{"formula": "clean W(110) vs. amorphous HfO2 with 6.7 OH/nm²", "case": "initial uptake of tetrakis(dimethylamido)hafnium after the inhibitor (diethylamino)trimethylsilane (100 Pa; a full layer wherever it stays), precursor at 10 Pa", "xc": "transition-state theory on optB88-vdW//r²SCAN+rVV10 (no better than guessing on published processes)", "remark": "r2SCAN+rVV10 missed its lab check on sticking probabilities; first steps on ideal surfaces, not a film's selectivity; one patch of a glass that a learned potential made; the limits are for a further step that takes 1 s or no time; this approach missed its lab check on selectivity; uptake on W(110) may be too high", "minimum log10 ratio of the uptake rate on W(110) to that on HfO2 at 150 °C": -13.4, "upper bound for the uptake rate on W(110) relative to that on HfO2, as log10, at 150 °C": -0.5}